First-principles data

Task: estimate the r2SCAN + dilute-defect thermodynamics with r2SCAN vibrations result for a Si<sub>Ni</sub> center in orthorhombic Ni<sub>2</sub>Si in Pnma (multiplicity 4, point symmetry .m., most stable such form found) (remark: not checked against measurements).
Answer: log10 of the equilibrium defect concentration per lattice site at 400 °C in the stoichiometric crystal -17.2, log10 of the equilibrium defect site fraction (per lattice site) at 400 °C, 0.2 at.% Ni excess -21.6 and log10 of the equilibrium defect site fraction (per lattice site) at 400 °C, 0.2 at.% Si excess -4.2

Q: What does r2SCAN + dilute-defect thermodynamics with r2SCAN vibrations give for a Ti<sub>i</sub> center in orthorhombic TiSi<sub>2</sub> in Cmcm (most stable open-site configuration found, dumbbells excluded) (remark: not checked against measurements)?
A: The log10 of the equilibrium defect concentration per lattice site at 400 °C in the stoichiometric crystal is -40.0, the log10 of the equilibrium defect site fraction (per lattice site) at 400 °C, 0.2 at.% Si excess is -44.3 and the log10 of the equilibrium defect site fraction (per lattice site) at 400 °C, 0.2 at.% Ti excess is -31.6.

Task: estimate the RPBE + dilute-defect thermodynamics with r2SCAN vibrations result for Re vacancy in Re2Al in I4/mmm (remark: the same calculation in r2SCAN missed its lab check on diffusion in compounds).
Answer: log10 of the equilibrium defect concentration per lattice site at 400 °C in the stoichiometric crystal -17.1, log10 of the equilibrium defect site fraction (per lattice site) at 400 °C, 0.2 at.% Al excess -14.8 and log10 of the equilibrium defect site fraction (per lattice site) at 400 °C, 0.2 at.% Re excess -19.4

Task: estimate the r2SCAN + dilute-defect thermodynamics with r2SCAN vibrations result for an Al<sub>i</sub> center in hexagonal Al<sub>3</sub>Y in P6<sub>3</sub>/mmc (most stable open-site configuration found, dumbbells excluded) (remark: not checked against measurements).
Answer: log10 of the equilibrium defect concentration per lattice site at 400 °C in the stoichiometric crystal -22.2, log10 of the equilibrium defect site fraction (per lattice site) at 400 °C, 0.2 at.% Al excess -20.0 and log10 of the equilibrium defect site fraction (per lattice site) at 400 °C, 0.2 at.% Y excess -26.5

Task: estimate the RPBE + dilute-defect thermodynamics with r2SCAN vibrations result for antisite–interstitial pair (Al_Ni + Ni_i) in orthorhombic Ni<sub>5</sub>Al<sub>3</sub> in Cmmm (lowest in energy among such arrangements found, b axis longer than a) (remark: not checked against measurements).
Answer: log10 of the equilibrium defect concentration per lattice site at 400 °C in the stoichiometric crystal -24.0, log10 of the equilibrium defect site fraction (per lattice site) at 400 °C, 0.2 at.% Al excess -23.3 and log10 of the equilibrium defect site fraction (per lattice site) at 400 °C, 0.2 at.% Ni excess -24.7

Q: What does PBEsol + dilute-defect thermodynamics with r2SCAN vibrations give for an Os<sub>Al</sub> center in cubic OsAl in Pm-3m (remark: not checked against measurements; uses lower magnetic states in which it wasn't relaxed)?
A: The log10 of the equilibrium defect concentration per lattice site at 400 °C in the stoichiometric crystal is -7.2, the log10 of the equilibrium defect site fraction (per lattice site) at 400 °C, 0.2 at.% Al excess is -11.8 and the log10 of the equilibrium defect site fraction (per lattice site) at 400 °C, 0.2 at.% Os excess is -2.7.

Task: estimate the RPBE + dilute-defect thermodynamics with r2SCAN vibrations result for a V<sub>Cu</sub> center in tetragonal CuAl<sub>2</sub> in I4/mcm (remark: the same calculation in r2SCAN missed its lab check on diffusion in compounds).
Answer: log10 of the equilibrium defect concentration per lattice site at 400 °C in the stoichiometric crystal -5.1, log10 of the equilibrium defect site fraction (per lattice site) at 400 °C, 0.2 at.% Al excess -4.2 and log10 of the equilibrium defect site fraction (per lattice site) at 400 °C, 0.2 at.% Cu excess -5.9

Q: What does RPBE + dilute-defect thermodynamics with r2SCAN vibrations give for an Au<sub>Al</sub> center in cubic AuAl<sub>2</sub> in Fm-3m (remark: not checked against measurements)?
A: The log10 of the equilibrium defect concentration per lattice site at 400 °C in the stoichiometric crystal is -8.3, the log10 of the equilibrium defect site fraction (per lattice site) at 400 °C, 0.2 at.% Al excess is -13.8 and the log10 of the equilibrium defect site fraction (per lattice site) at 400 °C, 0.2 at.% Au excess is -2.7.

Task: estimate the RPBE + dilute-defect thermodynamics with r2SCAN vibrations result for a Si<sub>i</sub> center in tetragonal W<sub>5</sub>Si<sub>3</sub> in I4/mcm ((Si-Si)_Si dumbbell interstitial, ~⟨001⟩ orientation) (remark: not checked against measurements).
Answer: log10 of the equilibrium defect concentration per lattice site at 400 °C in the stoichiometric crystal -35.2, log10 of the equilibrium defect site fraction (per lattice site) at 400 °C, 0.2 at.% Si excess -33.0 and log10 of the equilibrium defect site fraction (per lattice site) at 400 °C, 0.2 at.% W excess -36.0

Task: estimate the PBEsol + dilute-defect thermodynamics with r2SCAN vibrations result for an Al<sub>i</sub> center in orthorhombic Al<sub>2</sub>Ti in Cmmm (Al-Al dumbbell on Al site, roughly along ⟨001⟩, a < b setting) (remark: not checked against measurements).
Answer: log10 of the equilibrium defect concentration per lattice site at 400 °C in the stoichiometric crystal -28.0, log10 of the equilibrium defect site fraction (per lattice site) at 400 °C, 0.2 at.% Al excess -26.2 and log10 of the equilibrium defect site fraction (per lattice site) at 400 °C, 0.2 at.% Ti excess -29.8

Task: estimate the PBEsol + dilute-defect thermodynamics with r2SCAN vibrations result for an Al<sub>i</sub> center in cubic ScAl in Pm-3m (two Al atoms sharing one Al site, pair axis roughly ∥ ⟨1-10⟩) (remark: not checked against measurements).
Answer: log10 of the equilibrium defect concentration per lattice site at 400 °C in the stoichiometric crystal -21.9, log10 of the equilibrium defect site fraction (per lattice site) at 400 °C, 0.2 at.% Al excess -20.1 and log10 of the equilibrium defect site fraction (per lattice site) at 400 °C, 0.2 at.% Sc excess -23.7

Task: estimate the r2SCAN + dilute-defect thermodynamics with r2SCAN vibrations result for a Ru<sub>i</sub> center in tetragonal Ru<sub>2</sub>Al<sub>3</sub> in I4/mmm (most stable open-site configuration found, dumbbells excluded) (remark: not checked against measurements; uses lower magnetic states in which it wasn't relaxed).
Answer: log10 of the equilibrium defect concentration per lattice site at 400 °C in the stoichiometric crystal -44.7, log10 of the equilibrium defect site fraction (per lattice site) at 400 °C, 0.2 at.% Al excess -51.7 and log10 of the equilibrium defect site fraction (per lattice site) at 400 °C, 0.2 at.% Ru excess -37.7